Crystal & Symmetry & Theory & Result \\
\hline
SnSb4Se7 & P21/m & r2SCAN+rVV10 & mean Bader basin volume (Sn) 24.1 Å³; mean Bader basin volume (Sb) 24.2 Å³; mean Bader basin volume (Se) 30.5 Å³ \\
InCu$_4$Y$_2$Ge$_3$ & P-4m2 & r2SCAN meta-GGA & mean Bader basin volume (Y) 16.0 Å³; mean Bader basin volume (Cu) 15.4 Å³; mean Bader basin volume (In) 19.9 Å³; mean Bader basin volume (Ge) 20.3 Å³ \\
AlTiPd$_2$ & P4/mmm & r2SCAN meta-GGA & mean Bader basin volume (Pd) 21.1 Å³; mean Bader basin volume (Ti) 11.1 Å³; mean Bader basin volume (Al) 6.1 Å³ \\
La$_3$SbSe$_2$ & P-3m1 & r2SCAN+rVV10 & mean Bader basin volume (La) 23.9 Å³; mean Bader basin volume (Sb) 42.1 Å³; mean Bader basin volume (Se) 33.9 Å³ \\